First-principles data

freestanding (110)-oriented tetragonal HfO2 (P42/nmc) thin film with a thickness of 6 cation layers, indexed on a 3.6 × 3.6 × 5.2 Å cell, with 2 H2O taken up on each face per 26 Å² cell / r2SCAN+rVV10 (remark: not checked against measurements) / energy of the uncleaved crystal above the bulk monoclinic phase (space group P21/c): 127.8 meV per cation
polar o-phase (Pca21) ZrO2 (111) film with 5 layers of metal ions and vacuum on both sides, polar axis c, 1×2 cell, with 3 × (F⁻ added on the positive face and O replaced by F on the negative face) per 92 Å² cell / one-shot HSE06 on r2SCAN+rVV10 orbitals and geometries (remark: not checked against measurements) / energy of the uncleaved crystal above the bulk monoclinic phase (space group P21/c): 62.4 meV per cation / ionization potential change ΔI compared with the bare slab (bulk valence band top to vacuum level, both faces averaged): -0.53 eV
freestanding (100)-oriented tetragonal Hf0.5Zr0.5O2 (P42/nmc) thin film with a thickness of 8 cation layers, indexed on a 3.6 × 3.6 × 5.2 Å cell, Hf and Zr in alternate planes, with 1 × (O replaced by 2 F) on each face per 37 Å² cell / one-shot HSE06 on r2SCAN+rVV10 orbitals and geometries (remark: not checked against measurements) / energy of the uncleaved crystal above the bulk monoclinic phase (space group P21/c): 125.5 meV per cation